| formula | symmetry | system | functional | remark | calculated band gap [eV] | measured |
|---|---|---|---|---|---|---|
| hexagonal Y6AlTe2 | P-62m | - | HISS | - | 0.00 | - |
| AgZnGaTe3 | Cm | (010) surface, 10.8 Å film | mTASK | - | 2.15 | - |
| vacancy-ordered double perovskite K2TiCl6 | Fm-3m | (111) surface, 11.2 Å film | HSE06 | - | 3.62 | - |
| rhombohedral InAl2B2As5 | R3m | (11-20) surface, t_film = 5.7 Å | HISS | - | 0.90 | - |
| tetragonal AuAg5 | P4/mmm | (110) surface, t_film = 8.2 Å | HISS | - | 0.00 | - |
| cubic Rb2ReCl6 | Fm-3m | (111) surface, t_film = 5.7 Å | HSE06 | not the ground state | 3.12 | - |
| cubic Sc3Ga | Pm-3m | (111) surface, t_film = 10.0 Å | r2SCAN+SOC | - | 0.00 | - |
| Ga2AlNP2 | I-4m2 | (100) surface, 7.3 Å film | r2SCAN+D3(BJ) | - | 1.02 | - |
| Co7Ga3 | C2/m | - | PBEsol+DMFT | - | 0.00 | - |
| tetragonal Mg4SnSb | P4/mmm | (101) surface, t_film = 3.9 Å | HSE06 | - | 0.00 | - |
| tetragonal LaNi2GeSb | P4/nmm | - | HSE06 | - | 0.00 | - |
| monoclinic TiVMo2N4 | P2/m | - | HSE06 | - | 0.00 | - |
| β-plumbous oxide | Pbcm | - | GW (G0W0@PBEsol) | - | 2.60 | band gap 2.8 eV (massicot (β), approximate value) |
| tetragonal BaSr2Sc2O6 | I4/mmm | - | PBEsol | - | 2.03 | - |
| TaRu3Co2Al4 | Amm2 | - | PBEsol | - | 0.00 | - |
| rhombohedral CrTiSiN | R3m | (11-20) surface, t_film = 7.2 Å | HSE06 | - | 0.00 | - |